ordered Mg0.8Zn0.2In (P-1) by PET-OMat-S (machine-learned potential) => frequency of the lowest Γ-point optical mode (negative values denote imaginary frequencies) 32.80 cm^-1
SrTcO3 (C2/m) by MACE-MPA-0 (machine-learned potential) => frequency of the lowest Γ-point optical mode (negative values denote imaginary frequencies) 89.63 cm^-1
Fe7Co2 (P-3m1) by PBEsol => frequency of the lowest Γ-point optical mode (negative values denote imaginary frequencies) 154.2 cm^-1
SrSc4Ni5 (P4/mmm) by MACE-MPA-0 (machine-learned potential) => frequency of the lowest Γ-point optical mode (negative values denote imaginary frequencies) 40.69 cm^-1
Ga2SSeTe (Cc) by PBEsol => frequency of the lowest Γ-point optical mode (negative values denote imaginary frequencies) 46.19 cm^-1
CoPt2Ni2Si4 (P3m1) by PBEsol => frequency of the lowest Γ-point optical mode (negative values denote imaginary frequencies) 37.44 cm^-1
Mn2FeGe (F-43m) by r2SCAN (remark: doubtful) => frequency of the lowest Γ-point optical mode (negative values denote imaginary frequencies) 182.9 cm^-1
Ru2CoAl3 (P4/mmm) by PBEsol => frequency of the lowest Γ-point optical mode (negative values denote imaginary frequencies) 133.8 cm^-1
Ta2NbCo9 (R-3m) by r2SCAN => frequency of the lowest Γ-point optical mode (negative values denote imaginary frequencies) 114.7 cm^-1
La3W2N6 (I4/mmm) by PBEsol => frequency of the lowest Γ-point optical mode (negative values denote imaginary frequencies) 74.45 cm^-1
MgLa2Co2 (Immm) by MACE-MPA-0 (machine-learned potential) (remark: doubtful: it relaxed to a cell whose proportions differ from the given one's by over 8%) => frequency of the lowest Γ-point optical mode (negative values denote imaginary frequencies) 66.85 cm^-1
BaAuSn (P-6m2) by r2SCAN (remark: doubtful: it relaxed to a cell whose proportions differ from the given one's by over 8%) => frequency of the lowest Γ-point optical mode (negative values denote imaginary frequencies) 63.31 cm^-1